We ran PBEsol on Sr4ZrPb3O12 [P-1] (+1.6% biaxial strain in the (010) plane) and found that its ΔE vs. the undeformed cell is 4.775 meV atom⁻¹ and its avg. in-plane stress (+ = tension) is 3.258 GPa.
When BaHBrCl [Pm] is calculated with PBEsol, the ε(0) is 8.8.